First-principles data

crystal	space group	case	method	remark	result
transfer of the N(CH3)2 ligand from adsorbed W(N(CH3)2) to the W(110) surface, giving W* and N(CH3)2*	-	-	rev-vdW-DF2	this method missed its lab check	activation barrier from the adsorbed reactant 0.60 eV
SiO2(101) (α-cristobalite, 4.9 single silanols/nm²)	-	band of the rock of CH3 bonded to O (4 modes per cell) at the reacting site after the step O-H* + SiPh(OMe)3 → O-SiPh(OMe)2* + MeOH, computational cell 1.6 nm² in area	PBEsol	such values missed their lab check in r2SCAN+rVV10; the product may have lower forms	harmonic wavenumber (intensity-weighted mean) 1157 cm-1
amorphous Si3N4 film surface with NH2 and NH site densities of 4.3 and 4.3 nm⁻², respectively	-	H2O adsorbed on a full inhibitor layer of benzotriazole (bound by benzotriazole + NH2* → C6H4N3* + NH3; 3.4 per nm²), A = 1.16 nm², P = 10 Pa	transition-state theory on ωB97M-V//r2SCAN+rVV10	r2SCAN+rVV10 missed its lab check on layers' densities and losses; one patch of a glass that a learned potential made; the slab has a lower form	log10 of the equilibrium fractional coverage by the intact molecule, ignoring reactions (250 °C) -6.3
TiN	Fm-3m	Ag on N's site, rich limits set by the pure elements or spontaneous vacancies, ignoring other compounds	optB86b-vdW on r2SCAN geometries	not checked against measurements	solution energy (Ti-rich, Ag from bulk Ag) 5.65 eV; solution energy (N-rich, Ag from bulk Ag) 8.16 eV
one Bi atom on a free-standing trigonal-prismatic (1H) MoS2 monolayer lacking one S atom in the upper face and the S atom directly beneath it	-	-	rev-vdW-DF2 on r2SCAN+rVV10 geometries	the same calculation in r2SCAN+rVV10 missed its lab check	binding energy (at its deepest site, against the free atom, positive if bound) 2.79 eV; energy relative to the free atom (at the transition state for passing through) 1.73 eV; energy relative to an adatom on the pristine sheet (at its deepest site) -2.39 eV; energy relative to an adatom on the pristine sheet (at the transition state for passing through) 2.14 eV
the gas-phase reaction Ru(EtCp)Et(CO)2 + SiH4 → Ru(EtCp)H(CO)2 + SiH3Et	-	-	transition-state theory on ωB97M(2)//PBE0-D3(BJ)	not checked against measurements; oxidative addition wasn't searched	log10 of the rate per molecule in s⁻¹ under 100 Pa of the co-reactant (200 °C) -32.3; log10 of the rate per molecule in s⁻¹ under 100 Pa of the co-reactant (300 °C) -26.2; log10 of the rate per molecule in s⁻¹ under 100 Pa of the co-reactant (400 °C) -21.9
amorphous multicomponent oxide with In, Ga and Zn cations in a mole ratio of 3:1:2	-	O atom (neighbours In at 2.08 Å (which has 6 O), In at 2.10 Å (5 O), In at 2.10 Å (5 O)), quenched sample no. 4, free of defects	r2SCAN ΔSCF	not checked against measurements; a learned potential made the glass	core-level O 1s binding-energy shift (relative to its element's mean in the defect-free film) -0.78 eV
α-aluminum(III) oxide	R-3c	interstitial O adjacent to interstitial O (O_i–O_i), charge -2, atom: O with 1 O at 1.42 Å and 2 Al at 1.81 Å, part of the defect	r2SCAN ΔSCF	such values missed their lab check	core-level O 1s binding-energy shift (relative to the perfect crystal) 1.15 eV; initial-state part of the O 1s shift (relative to the perfect crystal) 1.31 eV; final-state (screening) part of the O 1s shift (relative to the perfect crystal) -0.16 eV
non-crystalline GeS2	-	one He atom, bottleneck geometry for a single cell: centre to nearest atom of the empty glass 2.25 Å, shortest guest–glass separation He···S 2.66 Å	r2SCAN on r2SCAN+rVV10 geometries	not checked against measurements; a learned potential made the glass	barrier to permeation (highest point of the easiest path through the glass, relative to the free gas) 0.38 eV; barrier to diffusion (highest point of the easiest path through the glass, relative to the lowest site) 0.38 eV
amorphous multicomponent oxide with In, Ga and Zn cations in a mole ratio of 10:1:1	-	O atom (bonded to 2 In and 1 Ga at 1.84 to 2.13 Å), quenched sample no. 1, free of defects	r²SCAN	such values missed their lab check; a learned potential made the glass	quadrupole coupling C_Q of ¹⁷O 3.30 MHz; field-gradient asymmetry η 0.62
transition state of the gas-phase abstraction Ir(acac)(CO)2 + H → Ir(CH3C(O)CHC(CH2)O)(CO)2 + H2	-	doublet path; acac: acetylacetonate	ωB97X-D3(BJ)	-	magnitude of the imaginary frequency 1494 cm-1; total Hirshfeld charge on the first reactant's atoms 0.00 e; net spin population on the first reactant's atoms 0.54
bare Pnma-NiSi(010) (shortest cell edge along b)	-	B atom (in B2H5; bonded to 4 H and B) of reacted B2H6 (split into B2H5 (on Ni and Si) and H (on Si)), adsorbed at an areal density of 0.89/nm²	PBEsol ΔSCF on r2SCAN+rVV10 geometries	its lab check passed, but had no case like this; the thin slab distorts; the surface is metastable, as it has a lower form; other products may be lower	core-level B 1s binding energy (from the Fermi level, calibrated to one measured line) 189.37 eV